{"formula": "bare AlN(10-10)", "case": "N atom (in H3N2; bonded to H and N, and to Al of the surface) of the adsorbed product of the step N2H4 → NHNH2* + H* (N2H4 dissociates at a bond to H), coverage 1.08 per nm²", "xc": "PBEsol ΔSCF on r2SCAN+rVV10 geometries", "remark": "its lab check passed, but had no case like this; the product may have lower forms", "N 1s core ionization energy (relative to the vacuum level of the surface with no adsorbate, calibrated using one experimental peak) [eV]": 403.68, "binding energy offset of the nitrogen 1s photoemission peak from the substrate's own peak [eV]": 2.33}
{"formula": "rutile TiO2", "sg": "P42/mnm", "case": "Ga on Ti's site next to Ga on Ti's site, charge -2, atom: Ga with 6 O at 1.95 to 1.99 Å, part of the defect", "xc": "PBEsol ΔSCF on r2SCAN geometries", "remark": "such values missed their lab check, which had only other elements", "Ga 2p core-level shift with respect to Ga_Ti in the -1 charge state [eV]": -0.03}
{"formula": "β-Si₃N₄(0001) with 6.0 NH₂/nm² and 6.0 NH/nm²", "case": "band of the antisymmetric Si-N stretch of NH bonded to two Si (one mode per cell) at the reacting site after the step N-H* + SiHCl3 → N-SiHCl2* + HCl, 1.5 nm² cell", "xc": "r2SCAN+rVV10", "remark": "such values missed their lab check in r2SCAN+rVV10; the product may have lower forms", "ω_harm [cm^-1]": 1003}
{"formula": "hydroxylated α-cristobalite SiO₂(101) with 4.9 single silanols per nm²", "case": "reaction O-MoCl4* + H2S → O-MoCl3(SH)* + HCl (co-reactant's ligand exchange; following O-H* + MoCl5 → O-MoCl4* + HCl; the grafted Mo is bonded to one O of the surface), 1.63 nm² cell", "xc": "HSE06-D3(BJ)//r2SCAN+rVV10 with a ωB97M-V cluster correction", "remark": "r2SCAN+rVV10 missed its lab check on barriers", "ΔE‡ (largest minimum-to-saddle-point energy rise) [eV]": 0.74, "ETS − E(separated reactants) [eV]": 0.08, "E_rev‡, largest minimum-to-saddle rise [eV]": 0.48}
{"formula": "GaInZnO₄", "sg": "R3m, rhombohedral", "case": "Pb-on-In substitution (Pb_In), ordered model, charge +1, no free-carrier scattering, averaged over directions", "xc": "HSE06 (partly with r2SCAN force constants) + T-matrix and Boltzmann transport", "remark": "the same calculation in r2SCAN missed its lab check on dopants that give free carriers; the defect's scattering is probably a little low; the real, disordered material conducts heat much less well", "defect concentration for a 10% reduction in lattice thermal conductivity at 300 K [cm^-3]": 7.6e+19}
{"formula": "clean monoclinic ZrO₂(1̄11)", "case": "ordered monolayer of the phosphonic acid C6H2F5O3P (R-PO(OH)2 → RPO3H* + H*, R = pentafluorophenyl, H* on a surface anion)", "xc": "rev-vdW-DF2", "remark": "this kind of calculation missed its lab check; at one density or more, protons moved, so the layer isn't quite the equation's product", "more stable of the coverages 2.25 and 3.38 by energy per molecule [molecules/nm²]": 2.25}
{"formula": "gas-phase reaction CuCp(PF3) → CuCp + PF3", "xc": "a collision-limit estimate on r2SCAN-D4//PBE0-D3(BJ)", "remark": "not checked against measurements", "maximum possible log10 k∞ at 200 °C, k∞ in s⁻¹": -7.2, "maximum possible log10 k∞ at 300 °C, k∞ in s⁻¹": -2.7, "maximum possible log10 k∞ at 400 °C, k∞ in s⁻¹": 0.5}
{"formula": "Si dangling bond (backed by one Ge, one O and one Si) near the interface of HfO₂/SiO₂ on Si₀.₅Ge₀.₅(001) strained to Si", "case": "0.4 Å into the Si0.5Ge0.5 from interface 4, the lower (001) face of Si0.5Ge0.5 against SiO2, total charge 0, reaction: Si-H + H′2 → Si-H′ + HH′", "xc": "RPBE", "remark": "one path at one site in one model; the products have a lower arrangement; the same calculation in HSE06 missed its lab check", "barrier height for the reverse reaction [eV]": 1.60, "reaction energy, ΔE [eV]": 0.70}
{"formula": "H interstitial in amorphous Sn-Zn-O (Sn:Zn = 1:1)", "case": "charge -1, as a hydroxyl whose O is bonded to Zn at 1.90 Å, Sn at 2.19 Å, with the next O 1.8 Å from H", "xc": "DFT-r2SCAN", "remark": "a learned potential made the glass; this method's wavenumbers just missed their lab check", "harmonic ν(O-H) [cm^-1]": 3464, "O-H bond length [Å]": 0.976, "Bader charge of the hydrogen atom [e]": 0.60}
{"formula": "amorphous In-Ga-Zn oxide (In:Ga:Zn = 2:1:3)", "case": "O atom (bonded to 1 In and 2 Ga; 1.88 Å from the defect) at interstitial H (charge +1; as a hydroxyl; nearest metals Zn at 2.6 Å, Ga at 2.8 Å, In at 2.8 Å, In at 2.8 Å and Ga at 2.9 Å)", "xc": "DFT-r2SCAN", "remark": "such values missed their lab check; a learned potential made the glass; includes a lasting rearrangement of the glass", "¹⁷O QCC (C_Q) [MHz]": 4.27, "ηQ": 0.10}
{"formula": "the gas-phase ligand exchange Sn(CH3)4 + BH3 → SnH(CH3)3 + BH2CH3", "xc": "transition-state theory with Eckart tunneling on ωB97M-V//ωB97X-D3(BJ)", "remark": "not checked against measurements", "log10 k_HPL at 100 °C (k in cm³/molecule/s)": -15.6, "log10 k_HPL at 200 °C (k in cm³/molecule/s)": -14.9, "log10 k_HPL at 300 °C (k in cm³/molecule/s)": -14.5, "log10 k_HPL at 400 °C (k in cm³/molecule/s)": -14.1}
{"formula": "Ni₂Si", "sg": "Pnma, orthorhombic", "case": "Co-on-Ni substitution (Co_Ni), the lowest of the inequivalent sites", "xc": "DFT-r2SCAN", "net Bader charge of cobalt [e]": -0.45, "Co magnetic moment [μB]": 0, "defect relaxation volume [Å^3]": -0.7, "minimum Co-Si distance [Å]": 2.27, "minimum Co-Ni distance [Å]": 2.55}